Calculated properties

Crystal & Symmetry & Theory & Remark & E$_{mix}$ (ref. Ag$_3$LiS$_2$ and Ag$_3$InS$_2$, both Ibam) [meV per atom] \\
\hline
Ag$_6$LiInS$_4$ & I222, #23 & PBE+D3(BJ) & doubtful: it includes the strain energy of another functional's geometry & -3.139 \\